{"formula": "HfZr2S6", "sg": "P-31m, No. 162", "xc": "r2SCAN+D3(BJ)", "unit cell dimension a [Å]": 6.327, "c-axis lattice parameter [Å]": 5.847, "ρ [g/cm^3]": 4.532, "mean nearest-neighbor separation [Å]": 2.541, "Zr–neighbour distance averaged over the 6 closest atoms [Å]": 2.562}
{"formula": "Al8As5Sb3", "sg": "P1, No. 1", "case": "Te_Sb center (site 3 of 3), 1/6 substitution", "xc": "r2SCAN meta-GGA", "unit cell dimension a [Å]": 4.177, "b lattice parameter [Å]": 9.217, "c-axis lattice parameter [Å]": 10.96, "⟨d⟩ from the doped site to its 4 NNs [Å]": 2.723, "atomic volume change ΔΩ/Ω0 [%]": -0.110}
{"formula": "YbPdPb", "sg": "P-62m, No. 189", "case": "Y_Yb center, 1/9 substitution", "xc": "r2SCAN meta-GGA", "unit cell dimension a [Å]": 7.850, "c-axis lattice parameter [Å]": 3.825, "⟨d⟩ from the doped site to its 11 NNs [Å]": 3.202, "atomic volume change ΔΩ/Ω0 [%]": -0.064}
{"formula": "ScFeGe", "sg": "I4/mmm", "case": "Si substituting for Ge, 1 in 10", "xc": "DFT (PBEsol)", "unit cell dimension a [Å]": 3.871, "c-axis lattice parameter [Å]": 12.48, "⟨d⟩ from the doped site to its 4 NNs [Å]": 2.343, "atomic volume change ΔΩ/Ω0 [%]": -0.285}
{"formula": "PdNiGe", "sg": "P4/nmm, No. 129", "case": "Mn_Ni center, 1/8 substitution", "xc": "r2SCAN meta-GGA", "unit cell dimension a [Å]": 3.622, "c-axis lattice parameter [Å]": 6.257, "⟨d⟩ from the doped site to its 8 NNs [Å]": 2.504, "atomic volume change ΔΩ/Ω0 [%]": 1.357}
{"formula": "15R-ZnS", "sg": "R3m", "case": "Sb substituting for Zn (site 2 of 5), 20% Sb", "xc": "r2SCAN meta-GGA", "unit cell dimension a [Å]": 3.771, "c-axis lattice parameter [Å]": 51.39, "⟨d⟩ from the doped site to its 4 NNs [Å]": 2.795, "atomic volume change ΔΩ/Ω0 [%]": 7.718}
{"formula": "ScNbO4", "sg": "C2/m, No. 12", "xc": "HSE06 hybrid DFT", "unit cell dimension a [Å]": 12.85, "b lattice parameter [Å]": 3.889, "c-axis lattice parameter [Å]": 6.832, "ρ [g/cm^3]": 4.107, "mean nearest-neighbor separation [Å]": 1.922, "conventional unit cell angle β [deg]": 107.0}
{"formula": "IrSn2", "sg": "Fm-3m, No. 225", "case": "Li_Sn center, 1/16 substitution", "xc": "r2SCAN meta-GGA", "unit cell dimension a [Å]": 6.344, "⟨d⟩ from the doped site to its 4 NNs [Å]": 2.831, "atomic volume change ΔΩ/Ω0 [%]": -0.825}
{"formula": "Sr2ZnO2I2", "case": "2D slab", "xc": "r2SCAN meta-GGA", "unit cell dimension a [Å]": 4.126, "thickness d from the bottommost to the topmost atom [Å]": 6.605}
{"formula": "Nb3In", "sg": "P4/mmm, No. 123", "xc": "r2SCAN meta-GGA", "unit cell dimension a [Å]": 3.435, "c-axis lattice parameter [Å]": 6.391}
{"formula": "Ba2ScPd4Sb3", "sg": "C222, No. 21", "case": "Rb_Ba center, 1/6 substitution", "xc": "r2SCAN meta-GGA", "unit cell dimension a [Å]": 6.575, "b lattice parameter [Å]": 6.593, "c-axis lattice parameter [Å]": 11.16, "⟨d⟩ from the doped site to its 16 NNs [Å]": 3.607, "atomic volume change ΔΩ/Ω0 [%]": -0.057}
{"formula": "CoPd2Ni5", "sg": "R3m, No. 160", "case": "Ag_Ni center (site 4 of 5), dopant: Ag, 20%", "xc": "DFT (PBEsol)", "unit cell dimension a [Å]": 2.616, "c-axis lattice parameter [Å]": 50.22, "⟨d⟩ from the doped site to its 12 NNs [Å]": 2.698, "atomic volume change ΔΩ/Ω0 [%]": 6.592}